TiPbS$_3$ (No. 221) was studied in PET-MAD-S 1.6 (machine-learned potential), where its mean atomic volume equals 21.6 Å^3/atom.
Ta$_3$Zr (No. 225) was studied in SevenNet-l3i5 (machine-learned potential), where its mean atomic volume equals 19.4 Å^3/atom.
Within TM, HfMnGaC (P-6m2) (remark: doubtful: it includes the strain energy of another functional's geometry) is found to have an enthalpy of formation of -0.45 eV per atom.
ruthenium carbide (RuC) (No. 71) was studied in HSE06, where its theoretical band-gap energy equals 0.00 eV.
OI$_2$ (No. 141) (at a pressure of 0.5 GPa) was studied in TM, where its average DOS within approximately ±0.4 eV of the Fermi level equals 0.607 states/eV per atom.
Within DD-r²SCANH, Bi$_2$Si$_2$O$_7$ (No. 12) (+1% equibiaxial strain in (001)) is found to have a theoretical smallest valence-to-conduction band gap at the same k-point of 4.251 eV.
Within r2SCAN, InTlCs$_2$Cl$_6$ (No. 123) is found to have a mean atomic volume of 33.4 Å^3/atom.
Within HSE06, AuLuOS (No. 67) is found to have a theoretical smallest valence-to-conduction band gap at the same k-point of 0.779 eV.
Within HSE06, Ga$_2$Ir$_2$Mg (No. 127) is found to have a theoretical band-gap energy of 0.00 eV.
Ga2SeS (Cm) was studied in HSE06+D3, where its mean atomic volume equals 24.7 Å^3/atom.
Within LDA, CoCdCsH$_6$ (No. 149) is found to have an electron effective mass m* of 0.96 m_0.
In$_3$PAsSb (No. 156) was studied in PBEsol+D3(BJ), where its enthalpy of formation equals -0.06 eV per atom.